Computed values

ZrAg (R-3m) was studied in LDA, where its calculated E_gap equals 0.00 eV.